Task: estimate the r2SCAN result for a Zn atom (neighbours O at 1.95, 2.03, 2.04, 2.09 and 2.30 Å; nearest metal Zn at 2.76 Å; 5.06 Å from the defect) at an O vacancy holding one H (charge 0; as H on metal; the missing O was bonded to 1 In, 1 Ga and 1 Zn; nearest metals Ga at 2.0 Å, In at 2.0 Å, Zn at 2.1 Å, Zn at 2.8 Å and Ga at 3.0 Å) in a-InGaZnO4 cooled at a rate of 3 × 10¹² K/s (remark: a learned potential made the glass; it may ionize in a larger cell; this form is never the stable one in HSE06).
Answer: l = 0 component of the spin population in the atom's PAW augmentation sphere 0.007 electrons, p component of the local spin magnetization in the PAW sphere 0.004 electrons and d spin density integrated over the atom's PAW sphere 0.001 electrons